## LuF3 in Pm-3m
DFT-PBEsol results
V/N: 19 A^3/atom

## intermetallic Mn8Co in I4/mmm, No. 139
MEAM (force field) results
remark: not the ground state
V/N: 12 A^3/atom

## intermetallic Mg8Rh2Au in C2/m, No. 12
MACE-MPA-0 (machine-learned potential) results
V/N: 19 A^3/atom

## Zr2WCr2Mo in C2/m
DFT-PBEsol results
V/N: 16 A^3/atom

## Mn12SiGe3 in Pm-3m, No. 221
r2SCAN+rVV10 results
remark: doubtful: the cells may be in different spin or electronic states, so their differences needn't come from the stated change
V/N: 13 A^3/atom

## intermetallic Cu2PtNiAl4 in P4/mmm, No. 123
DFT (r2SCAN) results
V/N: 13 A^3/atom

## Cd5STe4 in Cm, No. 8
PET-OMat-S (machine-learned potential) results
V/N: 34 A^3/atom

## intermetallic MnRu5 in Amm2, No. 38
DFT-PBEsol results
V/N: 13 A^3/atom